First-principles data

Crystal  Space group  Case  Theory  Result  experiment
Ca8FeGe  No. 129  -  r2SCAN  bulk modulus 21 GPa  -
calcium perrhenate  No. 198  -  r2SCAN  bulk modulus 30 GPa  -
SrPb4Se5  No. 139  temperature: 600, bands: hse06, carriers: electrons, doping: 19  AMSET without the carriers' screening of phonons (r2SCAN's bands fitted to HSE06's, with spin-orbit coupling)  mobility of electrons at 600 K by AMSET 84 cm²/(V s); mobility of electrons at 600 K by AMSET along the second-best axis 115 cm²/(V s); share of polar phonons in the pure crystal's scattering of electrons at 600 K 98 %; rate at which polar phonons scatter electrons in the pure crystal at 600 K 117.6 per ps; mobility with 10¹⁹ electrons per cm³ at 600 K by AMSET 78 cm²/(V s); conductivity with 10¹⁹ electrons per cm³ at 600 K by AMSET 126 S/cm  -
Ra3PbO  No. 194  temperature: 300  a constant relaxation time in r2SCAN with spin-orbit coupling  Seebeck coefficient without doping at 300 K 73 μV/K  -
SrSnN2  No. 19  -  r2SCAN  bulk modulus 84 GPa  -
CrAlB  No. 63  -  Meep, on r2SCAN  contrast of the mask's dense lines 92.8 %; mask's difference in best focus between two pitches 7.7 nm  -
GeSi2As3  No. 36  -  r2SCAN+rVV10  net magnetic moment 0.00 μB/atom  -
Bi3SbTe6  No. 11  -  Meep, on r2SCAN+rVV10 with the gap of HSE06  wire-grid extinction ratio at 193 nm 8.2 dB; wire-grid transmittance at 193 nm 21 %  -
RuBeP  No. 62  -  r2SCAN  reflectance at 58.4 nm by TDDFT 33.4 %; reflectance at 30.4 nm by TDDFT 0.84 %; depth of absorption at 58.4 nm by TDDFT 7.5 nm; depth of absorption at 30.4 nm by TDDFT 27.3 nm  -
(031)-oriented Cs4HgCdSn2 surface  No. 51  -  r2SCAN+rVV10  surface energy 0.38 J/m2  -
ferric oxide  No. 12  -  r2SCAN+U  density 4.78 g/cm³; energy above competing phases 45 meV/atom  Fe2O3 (hematite, R-3c): density 5.26 g/cm³ (specific gravity)
TlPt3O6  No. 65  -  PBEsol  bulk modulus 203 GPa  -
Bi2SnS4  No. 62  -  SCAN  net magnetic moment 0.00 μB/atom  -
Na2AgCu3O6  No. 12  -  r2SCAN+U  shear modulus 36 GPa; Young's modulus 96 GPa  -
Ti2O3  C2/m  -  r2SCAN  density 4.52 g/cm³; energy above competing phases 25 meV/atom; cohesive energy 6.72 eV/atom; states at Fermi level 0.20 per eV per atom  Ti2O3 (R-3c): cohesive energy 6.666 eV per atom; Ti2O3 (corundum, R-3c): density 4486 kg/m³, or 4.486 g/cm³ (calculated density)
pyrochlore gadolinium titanate  -  -  HSE06  calculated least direct gap 4.49 eV  band gap 3.5 eV (cubic pyrochlore)
indium(I) iodide  No. 63  -  r2SCAN+rVV10  net magnetic moment 0.00 μB/atom  -
SeS  P4/nmm  -  r2SCAN+rVV10  formation energy 0.21 eV/atom  -
Na2Ni3O7  No. 2  temperature: 600, bands: hse06, carriers: holes, doping: 19  r2SCAN's bands fitted to HSE06's (with spin-orbit coupling)  band gap of the bands used, in HSE06 with spin-orbit coupling 2.59 eV  -
tin sesquioxide  No. 148  -  the Bethe-Salpeter equation (on r2SCAN's bands)  binding energy of the lowest singlet exciton by the Bethe-Salpeter equation 0.318 eV; best-polarised oscillator strength of the first bright exciton 2.5 per nm³; total oscillator strength of the first bright exciton 0.83 per nm³; separation of the lowest singlet from the first that isn't dark 0.000 meV; height of the first bright exciton above the lowest singlet 0.000 meV  -
CaPb2BiAuS5  Cm  -  HSE06  calculated band gap 1.67 eV  -
Y2HfN3  Immm  -  r2SCAN  net magnetic moment 0.00 μB/atom  -
Li3Pd2CuH9  No. 164  temperature: 10  self-consistent phonons (a learned potential corrected by r2SCAN, on DFT's structure as the potential relaxed it when warm)  lowest static frequency in the superlattice at 10 K by SCPH in a potential corrected to r2SCAN 66 cm⁻¹; static frequency of the softest mode that doubles the cell at 10 K by SCPH in a potential corrected to r2SCAN 78 cm⁻¹; static frequency of the lowest optical mode at Γ at 10 K by SCPH in a potential corrected to r2SCAN 141 cm⁻¹; anharmonicity σ, with zero-point motion, at 10 K by SCPH in a potential corrected to r2SCAN 0.37; volume at 10 K by SCPH in a potential corrected to r2SCAN 8.29 Å³ per atom; vibrational free energy at 10 K by SCPH in a potential corrected to r2SCAN 112.7 meV per atom  -
CuBe2CoO4  No. 194  -  r2SCAN+U  formation energy -2.04 eV/atom  -